Calculated properties

Crystal, Symmetry, Case, Functional, Remark, Result
Ti₂Nb₃CrN₆, P3m1, +2% uniaxial strain along [11-20], WC, -, density of states within about 0.4 eV of the Fermi level 0.425 states/eV per atom; spin polarisation near the Fermi level -1.80 %; largest spin moment on one atom 2.177 μB
Li₄NiF₇, F4̄3m, -, PBEsol, doubtful, density of states within about 0.4 eV of the Fermi level 0.248 states/eV per atom; spin polarisation near the Fermi level 78.54 %
Co₃NiSi₈, R3̄m, at 5 GPa, PBE, -, density of states within about 0.4 eV of the Fermi level 0.264 states/eV per atom
MoFeNi₂P₂, Amm2, -, PBEsol, -, density of states within about 0.4 eV of the Fermi level 0.662 states/eV per atom; spin polarisation near the Fermi level -30.43 %; largest spin moment on one atom 1.805 μB
Ag₂CuSn, Pm, -0.8% uniaxial strain along [010], PBEsol, -, density of states within about 0.4 eV of the Fermi level 0.260 states/eV per atom
CuNi₂O₄, Fd3̄m, +1.6% biaxial strain in the (001) plane, PW91, doubtful, density of states within about 0.4 eV of the Fermi level 0.547 states/eV per atom
Y5Si3C, P63/mcm, -, PBE, "doubtful: the average over energy may be far from the value at the Fermi level itself, and can even change the other way", density of states within about 0.4 eV of the Fermi level 0.569 states/eV per atom
Hg-1223 (HgBa₂Ca₂Cu₃O₈), -, -0.75% biaxial strain in the (100) plane, PBEsol, -, "density of states within about 0.4 eV of the Fermi level 0.159 states/eV per atom; energy relative to the unstrained cell 1.036 meV/atom; mean in-plane stress, positive in tension -1.290 GPa"
In₂Os₂O₇, Fd3̄m, on the lattice of Bi2Os2O7, SCAN, -, density of states within about 0.4 eV of the Fermi level 0.264 states/eV per atom; spin polarisation near the Fermi level -81.99 %; largest spin moment on one atom 1.571 μB
CoNi₂B₃, Amm2, -, r2SCAN, -, density of states within about 0.4 eV of the Fermi level 0.374 states/eV per atom
Nb₂WMoS₈, P3m1, +1% biaxial strain in the (0001) plane, PBE+D3(BJ), doubtful, density of states within about 0.4 eV of the Fermi level 0.353 states/eV per atom
CuSn₅O₆, P4mm, -, AM05, doubtful, density of states within about 0.4 eV of the Fermi level 0.149 states/eV per atom